{"compound": "4H-SiC(000-1), with one H on each top C atom", "system": "etch step (*Si)3CH + HF(g) → (*Si)3CF + H2(g) (HF replacing H), 0.98 nm² cell", "method": "HSE06-D3(BJ)//r²SCAN+rVV10", "remark": "not checked against measurements; on the hexagonally stacked one of this polytype's two terraces", "E_ads of the reactant (negative if bound) [eV]": -0.19, "E_rxn (non-interacting products minus non-interacting reactants) [eV]": 1.56, "energy change on forming the adsorbed products from the separated reactants [eV]": 1.48, "desorption energy E_des of the volatile product [eV]": 0.08}
{"compound": "bare Si(100), with buckled dimers (p(2×2))", "system": "band of the bend of CH bonded to two C and Hf (the 5th highest in wavenumber of 6 such; 2 modes per cell) at the reacting site after the step HfCp(NMe2)3 → Hf(C5H5)(NMe2)2* + NMe2*, 1.2 nm² cell", "method": "r²SCAN+rVV10", "remark": "the product may have lower forms", "harmonic freq. (intensity-weighted avg.) [cm-1]": 935, "harmonic freq. (deuterated, H → D) [cm-1]": 738}
{"compound": "clean (110)-oriented GaAs surface", "system": "reaction AsH3(g) → AsH2* + H* (dissociative adsorption; AsH2 goes to the Al atom and H to the As atom) at two bonded surface atoms (bare Al and bare As), cell cross-section 1.35 nm² parallel to the surface", "method": "transition-state theory on r²SCAN+rVV10", "remark": "this method missed its lab check on barriers; a higher saddle may lie on the way", "log10 of the gas-surface reaction rate in s⁻¹ per free site at a reactant gas pressure of 1 Torr and 400 °C": 0.5, "log10 of the gas-surface reaction rate in s⁻¹ per free site at a reactant gas pressure of 1 Torr and 550 °C": 1.0, "log10 of the gas-surface reaction rate in s⁻¹ per free site at a reactant gas pressure of 1 Torr and 700 °C": 1.3, "log10 k_ads→TS (k in s⁻¹) at 400 °C": 5.2, "log10 k_ads→TS (k in s⁻¹) at 550 °C": 6.6, "log10 k_ads→TS (k in s⁻¹) at 700 °C": 7.6}
{"compound": "copper", "space_group": "Fm3̄m, #225", "system": "self-supporting film (orientation (111), thickness 3.1 nm), slab of 15 atomic layers, ordered O adlayer (9 atoms/nm²) on the top surface", "method": "DFT-r2SCAN", "remark": "magnetic here, unlike the bulk, perhaps spuriously", "perpendicular offset Δz of O above the highest-lying atom of the film [angstrom]": 1.01, "minimum distance between adsorbed O and its nearest Cu neighbor [angstrom]": 1.85}
{"compound": "wurtzite AlN with Ga on 4.17% of the cation sites and Gd on 4.17% of the cation sites", "system": "stress-free, one quasi-random Al44Ga2Gd2N48 cell, lowest unconstrained path found for polarization reversal in 48 formula units", "method": "HSE06 on r²SCAN+rVV10 geometries", "remark": "4f levels left out", "calculated electronic band gap (at the transition state) [eV]": 4.6}
{"compound": "gas-phase abstraction Cu(acac)2 + Cl → Cu(CH₃C(O)CHC(CH₂)O)(acac) + HCl", "system": "acac: acetylacetonate", "method": "transition-state theory with Eckart tunneling on PW6B95-D3(BJ)//ωB97X-D3(BJ)", "remark": "not checked against measurements", "log10 of the high-pressure-limit rate constant (cm³ molecule⁻¹ s⁻¹) at 100 °C": -9.4, "log10 of the high-pressure-limit rate constant (cm³ molecule⁻¹ s⁻¹) at 200 °C": -9.5, "log10 of the high-pressure-limit rate constant (cm³ molecule⁻¹ s⁻¹) at 300 °C": -9.7, "log10 of the high-pressure-limit rate constant (cm³ molecule⁻¹ s⁻¹) at 400 °C": -9.8}
{"compound": "amorphous gallium-zinc oxide (2:1 Ga:Zn)", "system": "Ga atom (bonded to 4 O; 3.13 Å from the defect) at interstitial H (charge +1; as a hydroxyl; nearest metals Zn at 2.3 Å, Ga at 2.4 Å, Ga at 2.9 Å, Zn at 3.0 Å and Ga at 3.1 Å)", "method": "DFT-r2SCAN", "remark": "not checked against measurements; a learned potential made the glass; includes a lasting rearrangement of the glass; without the cell's charged background, about 0.2 eV higher per unit of positive charge; with the core hole its sign may differ", "initial-state Ga 1s core-level shift (CLS) from the mean Ga binding energy in the defect-free film [eV]": 0.37, "initial-state chemical shift of the Ga 1s XPS binding energy from the same atom's defect-free value [eV]": 0.04}
{"compound": "rutile TiO2", "space_group": "P42/mnm", "system": "Ru on Ti's site, charge 0, spin 1, about D2h symmetry, nucleus: Ti with 6 O at 1.91 to 1.99 Å, 3.59 Å from the atom with the most spin, mean of 4 alike", "method": "DFT-HSE06", "remark": "hardly checked against measurements for such a metal", "isotropic HFCC of titanium-47 [MHz]": -0.44, "dipolar hyperfine constant T for ⁴⁷Ti (A∥ = a_iso + 2T) [MHz]": -0.26}